Calculated properties

Crystal; Symmetry; Case; Functional; Remark; Result
CuPtO2; Pmmm, no. 47; (101) facet; r2SCAN; -; surface energy 0.8 J/m2
Y3Cu2Ga9; Immm, no. 71; -; r2SCAN; -; bulk modulus 88 GPa
Ag2MgGeO4; Pc, no. 7; -; HSE06; -; "highest vibration at Γ, without the longitudinal shift, in HSE06 797 cm⁻¹; strength of the strongest infrared line in HSE06 573 km/mol per formula unit; strength per volume of all the infrared lines in HSE06 34.57 km/mol per Å³; share of the strongest infrared line in the strength of all, in HSE06 15 %"
Be2PN3; Cmc2_1, no. 36; -; r2SCAN; -; magnetic moment 0.0 μB/atom
Ca3IrO6; R-3, no. 148; (21-31) facet; r2SCAN; may be polar; surface energy 1.2 J/m2
Sb3O4Cl; P2/c, no. 13; -; HSE06; -; calculated band gap 3.8 eV
SrInBi2; P4/mmm, no. 123; -; r2SCAN; -; magnetic moment 0.0 μB/atom
Nd2InNbO7; Imma, no. 74; -; r2SCAN+rVV10; -; formation energy -3.1 eV/atom
SbTe5; P2/m, no. 10; (001) facet; r2SCAN+rVV10; -; surface energy 0.4 J/m2
TaCo3Ga2; P-3m1; -; r2SCAN; -; "largest atomic moment 0.91 μB; magnetisation 0.32 T; size of the spin polarisation at Fermi level 47 %; lead of parallel spins over the best other order 49 meV per magnetic atom"
Sr2Bi2S5; P-3m1, no. 164; -; vdW-DF-cx; -; magnetic moment 0.0 μB/atom
Sr5Bi2O2; P4/mmm, no. 123; -; r2SCAN+rVV10; -; magnetic moment 0.0 μB/atom